[r2SCAN meta-GGA] Bi2ScCa [R-3m]: volume per atom = 30.5 Å³ per atom
[HSE06 hybrid DFT] Ni2La2GeAs [P-6m2]: DOS near E_F (about ±0.4 eV) = 0.415 states/eV per atom
[r2SCAN+SOC] Sc8Te3Se [Amm2] (remark: doubtful: it includes the strain energy of another functional's geometry): ΔE_mix vs. I4/mmm Sc2Te and I4/mmm Sc2Se = 14.53 meV/atom
[DFT (PBEsol)] Au8CdInSb6 [Immm]: formation energy per atom = -0.06 eV per atom
[mBEEF] CaSrSSe [R3m], V_S⁰, pure-element reservoirs, 28-atom supercell (remark: doubtful: it includes the strain energy of another functional's geometry): defect formation enthalpy ΔH_f = 5.27 eV
[MACE-MPA-0 (machine-learned potential)] Pd3Si [I-4]: formation energy per atom = -0.59 eV per atom; vs experiment: Pd3Si (Pnma): formation enthalpy -253 kJ/mol (298 K)
[SevenNet-0+D3(BJ) (machine-learned potential)] ZnSn3O4 [Amm2] (remark: doubtful: it relaxed to a cell whose proportions differ from the given one's by over 8%): wavenumber of the lowest-lying optical phonon at the Brillouin zone centre (negative if imaginary) = 10.11 1/cm
[HSE06 hybrid DFT] Ni2Ru5FeCo8 [I-42m] (remark: doubtful: it includes the strain energy of another functional's geometry): formation energy per atom = 0.10 eV per atom
[HSE06 hybrid DFT] AgNiCoAl [Pmmm] (remark: doubtful: it relaxed to a cell whose proportions differ from the given one's by over 8%): calculated band gap E_g = 0.00 eV
[HSE06 hybrid DFT] Ni8PtCo2 [C2/m], (100)-oriented surface, slab thickness = 6.1 Å (remark: doubtful: it includes the strain energy of another functional's geometry): surface energy γ = 1.89 J m⁻²
[HSE06 hybrid DFT] hexagonal tantalum disilicide, (11-20)-oriented surface, slab thickness = 7.9 Å: work function φ = 4.30 eV; vs experiment: TaSi2 (P6222): work function 4.71 eV (298 K)
[DFT (PBEsol)] AlB6N4P3 [R3m], Ge_B (site 2 of 6), 16.7% Ge substitution: DOS near E_F (about ±0.4 eV) = 0.089 states/eV per atom
[r2SCAN-L] RuNi4Si10 [C2/m], Pt substituting for Ni (site 2 of 2), 1 in 12 (remark: doubtful: it includes the strain energy of another functional's geometry): energy of substitution = -0.03 eV
[HSE06 hybrid DFT] ScSi2TaO8 [I-4], Al_Sc, 1 of 4 replaced: calculated max. energy gap near E_F = 5.333 eV, calculated E_gap (HOMO-LUMO) = 5.333 eV
[r2SCAN meta-GGA] Al4In3P2As5 [Cm], P_As⁰ (site 4 of 5), pure-element reservoirs, 42-atom supercell: defect formation enthalpy ΔH_f = -0.10 eV
[SevenNet-l3i5 (machine-learned potential)] La4Ti2N4Te3S [Amm2]: volume per atom = 21.2 Å³ per atom
[r2SCAN meta-GGA] Cu2AgCo3 [P3m1], (11-20)-oriented surface, slab thickness = 7.7 Å: total magnetic moment per atom = 0.96 μB/atom
[DFT (PBEsol)] Al3Ir2 [P-3m1], Kr_i⁰, 45-site supercell, μ_Al at the Al-rich limit: defect formation enthalpy ΔH_f = 3.89 eV
[DFT (PBEsol)] Tl2MgSiTeSe3 [Cm]: formation energy per atom = -0.56 eV per atom
[TM] PtLaGe3 [I4mm], (100)-oriented surface, slab thickness = 9.0 Å (remark: doubtful: it includes the strain energy of another functional's geometry): surface energy γ = 1.04 J m⁻²
[r2SCAN+SOC] ZnWN2 [P63/mmc]: harmonic mean of the directional hole effective masses = 0.647 m0
[PET-OMat-S (machine-learned potential)] Cr8Mo [I4/mmm], (101)-oriented surface, slab thickness = 5.4 Å: surface energy γ = 3.27 J m⁻²
[DFT (PBEsol)] Al2In2BAs5 [Cm]: volume per atom = 22.6 Å³ per atom
[PET-OMat-S+D3(BJ) (machine-learned potential)] orthorhombic europium(II) iodide [Pbca], V_Eu⁰, 24-site supercell, μ_I at the I-rich limit: defect formation enthalpy ΔH_f = -2.13 eV